1. amorphous HfO2/amorphous InGa3Zn2O8 heterostructure, added N atom (bonded to 2 O at 1.26 to 1.37 Å and 1 Hf at 2.17 Å; 0.3 Å into the amorphous HfO2 from the interface) at an O vacancy with added N (charge +4; spin moment 1 μB; 0.3 Å into the amorphous HfO2 from the interface) in a stack: HSE06 (remark: one small model of the interface; includes a wider rearrangement of the stack; atoms move off their sites) ground-state intrinsic atomic orbital (IAO) charge on the nitrogen atom 0.12 e
2. monoclinic HfO2(001) slab supported on non-crystalline SiO2, added N atom (bonded to 1 O at 1.19 Å, 1 Si at 1.85 Å and 1 Hf at 2.44 Å; 0.6 Å into the amorphous SiO2 from the interface) at an O vacancy with added N (charge +3; 0.6 Å into the amorphous SiO2 from the interface) in a stack: HSE06 (remark: one small model of the interface; includes a wider rearrangement of the stack; atoms move off their sites; the atoms were relaxed in a higher electronic state) ground-state intrinsic atomic orbital (IAO) charge on the nitrogen atom -0.16 e
3. SiO2-on-Si3N4 structure, N atom (bonded to 3 Si at 1.69 to 1.80 Å; 2.8 Å from the defect's centre; 1.5 Å into the amorphous Si3N4 from the interface) at an N dangling bond (backed by two Si) with Se in place of the N (charge 0; 4.2 Å into the amorphous Si3N4 from the interface) in a stack: HSE06 (remark: one small model of the interface) ground-state intrinsic atomic orbital (IAO) charge on the nitrogen atom -1.11 e
4. GaN with SiO2 films on its polar faces, N atom (bonded to 4 Ga at 1.93 to 1.95 Å; 3.1 Å from the defect's centre; 1.4 Å into the GaN from the interface at the Ga face (0001) of GaN) at an N vacancy (charge +1; 3.9 Å into the GaN from the interface at the Ga face (0001) of GaN) in a stack: HSE06 (remark: one small model of the interface) ground-state intrinsic atomic orbital (IAO) charge on the nitrogen atom -0.86 e
5. GeO2/Ge(001) system with nitrogen incorporation, N atom (bonded to 3 Ge at 1.82 to 1.92 Å; 3.7 Å from the defect's centre; 0.9 Å into the amorphous GeO2 from the interface) at a Ge dangling bond (backed by three Ge) (charge -1; 0.5 Å into the Ge from the interface) in a stack: HSE06 (remark: one small model of the interface) ground-state intrinsic atomic orbital (IAO) charge on the nitrogen atom -0.96 e
6. Si3N4/Si(111) interface, N atom (bonded to 1 H at 1.02 Å and 2 Si at 1.67 to 1.72 Å; 5.7 Å from the defect's centre; 1.5 Å into the amorphous Si3N4 from the interface) at an N vacancy (charge -1; 1.2 Å into the amorphous Si3N4 from the interface) in a stack: HSE06 (remark: one small model of the interface) ground-state intrinsic atomic orbital (IAO) charge on the nitrogen atom -1.04 e
7. amorphous HfO2/amorphous In2O3 heterostructure, added N atom (bonded to 2 O at 1.32 to 1.33 Å and 1 Hf at 2.22 Å; 0.8 Å into the amorphous In2O3 from the interface) at an O vacancy with added NH (charge +5; spin moment 1 μB; 1.3 Å into the amorphous In2O3 from the interface) in a stack: HSE06 (remark: one small model of the interface; includes a wider rearrangement of the stack; atoms move off their sites; the passivant doesn't stay bonded at the defect) ground-state intrinsic atomic orbital (IAO) charge on the nitrogen atom 0.14 e
8. coherent epitaxial film of Al0.25Ga0.75N on the (0001) surface of GaN, N atom (bonded to 4 Ga at 1.86 to 2.01 Å; 3.2 Å from the defect's centre; 6.1 Å into the GaN from the interface at the N face (000-1) of GaN) at an N vacancy (charge +3; 6.2 Å into the GaN from the interface at the N face (000-1) of GaN) in a stack: HSE06 (remark: one small model of the interface; the alloy is an ordered stand-in) ground-state intrinsic atomic orbital (IAO) charge on the nitrogen atom -0.84 e